DFT results

Within HSE06, Be on Ga's site next to a vacancy of N in wurtzite GaN (space group P63mc) (charge +1, spin 1/2, about C3v symmetry, nucleus: Ga with 4 N at 1.93 to 1.98 Å, 3.08 Å from the atom with the most spin, mean of 6 alike) (remark: this charge is never the stable one) is found to have a ⁶⁹Ga quadrupole coupling constant of 10.0 MHz, an electric field gradient asymmetry parameter of 0.56, a N↑ − N↓ in the atom's Voronoi cell of 0.004 electrons, a l = 0 projected spin population in the atom's PAW sphere of 0.001 electrons, a p-orbital spin population in the atom's PAW sphere of 0.002 electrons and a d-projected spin magnetization within the atom's PAW sphere of 0.001 electrons.